Calculated properties

r2SCAN run on transgranular (lattice) diffusion of Zr in fcc Cu (remark: this method missed its lab check) finished: energy barrier for migration of the pair formed by Zr on a Cu site and a Cu vacancy = 0.70 eV